Formula	Symmetry	System	Method	Remark	Result	experiment
rhombohedral BiInF₆	R3̄	neutral indium vacancy, cell size N_atoms = 32	DD-PBE0	doubtful	calculated widest gap near the Fermi level 3.656 eV	-
monoclinic ZrTe₂ (zirconium(IV) telluride)	C2/m	-	rVV10	-	density of states within about 0.4 eV of the Fermi level 0.332 states/eV per atom	-
trigonal Hf₃S₄Se₂	P31m	neutral sulfur vacancy (site 1 of 2), 27-site supercell, all Δμ = 0 relative to the elemental phases	r2SCAN+D3(BJ)	-	formation energy 4.6 eV	-
L10 AuCu	P4/mmm	-	TASK	-	density of states within about 0.4 eV of the Fermi level 0.247 states/eV per atom	-
tetragonal VPd₂Zn(110)	P4/mmm	slab thickness = 7.7 Å	LDA	doubtful: the result may owe much to the strain of another method's geometry	magnetic moment 0.2 μB/atom	-
B-niobia	-	zirconium-for-niobium substitution, substituted fraction x = 1/8	r2SCAN+D3(BJ)-ATM	-	net spin moment of the cell 1 μB; largest spin moment on one atom 0.631 μB	-
rocksalt aluminium nitride	-	chlorine-for-nitrogen substitution, 12.5% Cl-doped	LDA	-	largest spin moment on one atom 0.000 μB	-
tetragonal CaCu₄P₂(001)	P4₂/mnm	slab thickness = 3.7 Å	HSE06	doubtful: this k-mesh is coarse for a metal	electron affinity 3.3 eV	-
rhombohedral Mn₄CrSe₈	R3̄m	-	PBEsol+DMFT	-	largest lasting moment of a d shell in the paramagnet 4.144 μB; largest instantaneous moment of a d shell 4.229 μB	-
monoclinic Cd₅HgSe₅Te	Cm	-	HSE06	-	calculated widest gap near the Fermi level 0.945 eV; calculated gap between filled and empty levels 0.945 eV	-
triclinic TaW(010)	P1̄	slab thickness = 10.5 Å	r2SCAN	-	surface energy 3.4 J/m2	-
KRhF₆	-	(112̄0) slab, thickness ≈ 8 Å, Cl substituted for the outermost F	HSE06	-	electron affinity 6.7 eV	-
trigonal BaInSnH	P3m1	-	DSH	-	calculated widest gap near the Fermi level 0.819 eV; calculated gap between filled and empty levels 0.819 eV	-
Al2SiS	I-42d	(110) surface, 15.7 Å film	r2SCAN+D4	-	surface energy 0.9 J/m2	-
VMo6	R-3m	(10-11) surface, 7.5 Å film	HSE12s	-	calculated band gap 0.0 eV	-
monoclinic In₆NAs₅	Cm	antimony-for-arsenic substitution (site 2 of 3), substituted fraction x = 1/15	PBEsol	-	calculated gap between filled and empty levels 0.000 eV	-
AlB2-type zirconium boride(101̄1)	-	slab thickness = 12.9 Å	optB88-vdW	-	work function 4.4 eV	ZrB2 (P6/mmm): work function = 3.74 eV (298 K)
bcc elemental sodium(111)	-	slab thickness = 19.3 Å	r2SCAN	-	mean distance to the nearest neighbour 3.583 Å; distance between the film's outermost nuclei 18.07 Å; shortest distance between two atoms 3.561 Å	-
W2Mo9	C2/m	-	LDA	-	density of states within about 0.4 eV of the Fermi level 0.640 states/eV per atom	-
BeCdHgTe3	Cm	(010) surface, 8.7 Å film	HSE06	-	surface energy 0.2 J/m2	-
monoclinic Mo₂ReSnS₈	Cm	-	rev-vdW-DF2	-	density of states within about 0.4 eV of the Fermi level 0.119 states/eV per atom	-
tetragonal RuCu₄Al₁₀	I4/mmm	tin-for-aluminum substitution (site 1 of 3), substituted fraction x = 1/20	vdW-DF2	doubtful: it includes the strain energy of another functional's geometry	substitution energy 1.2 eV	-
hexagonal CmCl₃(101̄0)	P6₃/m	slab thickness = 12.7 Å	BEEF-vdW	-	magnetic moment 1.8 μB/atom	-
tetragonal Ta₆VRu	I4/mmm	copper-for-ruthenium substitution, substituted fraction x = 1/4	PBEsol	-	substitution energy 1.9 eV	-